With r²SCAN+rVV10, we obtain for wolframite indium orthotantalate (001) a depth of the valence band maximum below the vacuum level in semilocal DFT of 7.61 eV and an electron affinity (semilocal DFT) of 3.32 eV. With PBEsol, we obtain for Ag40Au15Al (P1) a theoretical density of 12.94 g/cm3, a signed distance to the hull of all other phases (positive above) of 18 meV atom⁻¹ and a total DOS at the Fermi energy of 0.28 per eV per atom. Calculations on Y₃Cu₄Si₄ (No. 71) with r2SCAN yield a bulk modulus B0 of 114 GPa. Calculations on fcc scandium (111) with r2SCAN yield a surface energy σ of 1.28 J/m^2. With r2SCAN, we obtain for interstitial F in InIr2O6 (P21/m) (remark: may include the filling of a band) an E_bind (single F interstitial) of -0.56 eV. With the study of a defect (r²SCAN, against HSE06's band edges), we obtain for a Pb-for-Te substitution (Pb(Te)) in V₂Te₂O₉ (No. 43) an E_form (mid-gap Fermi level, growth conditions favoring the defect) of 2.46 eV. With r2SCAN, we obtain for HgCd₄S₅ (No. 186) (nonmagnetic calculation) a volume of 25.5 A^3/atom. With r2SCAN, we obtain for Pt₅Ge₂ (No. 185) a total magnetic moment per atom of 0.00 μB per atom. Calculations on Ta3AlC (Cmcm) with PBEsol yield a modulus of rigidity of 105 GPa and a modulus of elasticity of 272 GPa. Calculations on CuCd₂InSe₄ (No. 121) with r²SCAN+rVV10 yield a total magnetic moment per atom of 0.00 μB per atom. Calculations on a Sn-for-Sb substitution (SnSb) in antimony(III) azide (No. 2) with the study of a defect (r²SCAN+rVV10, against HSE06's band edges) yield a dopant formation energy at mid-gap of -2.53 eV. With HSE06, we obtain for Pd₄GeAs (No. 62) a calculated band-gap energy of 0.00 eV. Calculations on rutile MgF2 (P42/mnm) (no spin) with r2SCAN yield a formation energy from the elements of -3.83 eV per atom. In experiments on MgF2 (sellaite, P42/mnm), the formation enthalpy is -1124.2 kJ/mol, or -3.8839 eV/atom (298.15 K). With HSE06, we obtain for Ca₃ZnMnO₆ (No. 167) a calculated band-gap energy of 4.30 eV. Calculations on RuBe4Zn (F-43m) with r2SCAN yield a calculated band-gap energy of 0.00 eV. With HSE06, we obtain for ScGaO₃ (No. 62) a calculated direct band gap of 6.22 eV.